DFT results

crystal, space group, case, theory, remark, result
dihafnium selenide, P6₃/mmc, "(10-10) surface plane, 11.8 Å thick layer", DFT-PBEsol, -, density of states within about 0.2 eV of the Fermi energy 0.788 states/eV per atom
Hf₂MnIn, P4/mmm, "(110) surface plane, 8.9 Å thick layer", DFT-PBEsol, -, WF 4.4 eV
Ti₃Ag₂, I4/mmm, -, r²SCAN-L, -, density of states within about 0.4 eV of the Fermi energy 1.103 states/eV per atom
K₂MgGeS₄, C2, "(100) surface plane, 10.6 Å thick layer", hybrid DFT (HSE06), -, computed electronic band gap 3.5 eV
La₄Te₂SeS, P2/m, -, AM05, -, density of states within about 0.4 eV of the Fermi energy 0.525 states/eV per atom
MgCdSe2, P-4m2, "As substituting for Se, 1 in 16", DFT (r2SCAN), -, total spin moment m_s of the cell 1 μB; largest single-site spin moment (m_max) 0.360 μB
BaNiRuGe₂, I-4m2, -, hybrid DFT (HSE06), doubtful: it includes the strain energy of another functional's geometry, formation energy per atom -0.5 eV/atom
CuAgZnBr₄, P222, -, GFN1-xTB (tight binding), doubtful: it relaxed to a cell whose proportions differ from the given one's by over 8%, bulk modulus B_0 19 GPa
Fr₅HF₄, I4/m, "(001) surface plane, 12.3 Å thick layer", DFT (r2SCAN), -, IP 3.3 eV
Mg₄Pt₂PdAg, R-3m, "neutral Pd monovacancy, supercell size: 32 atoms", BEEF-vdW, -, density of states within about 0.4 eV of the Fermi energy 0.332 states/eV per atom
HfZrS₂Te₂, P2/m, "nanosheet, number of layers: 2", MS0, -, computed electronic band gap 0.0 eV
Mo₂CuAl₉, P312, "neutral C interstitial defect, supercell size: 36 atoms", hybrid DFT (HSE06), -, density of states within about 0.4 eV of the Fermi energy 0.230 states/eV per atom
NbAu₂, I4/mmm, "Hf dopant on a Nb site, on 1 of 9 sublattice sites", DFT (r2SCAN), -, substitutional energy -1.0 eV
Sr₄BiSbO, Cmcm, -, PBEsol+D3(BJ), doubtful: it includes the strain energy of another functional's geometry, formation energy per atom -1.7 eV/atom
GeCr2VSe6, R3, "Al substituting for Ge, 1 in 4", DFT (r2SCAN), -, density of states within about 0.4 eV of the Fermi energy 0.299 states/eV per atom; spin polarization near the Fermi level 41.85 %; total spin moment m_s of the cell 31.02 μB; largest single-site spin moment (m_max) 3.077 μB
YPtSi₂, P2₁/m, -, DFT-PBEsol, -, density of states within about 0.4 eV of the Fermi energy 0.326 states/eV per atom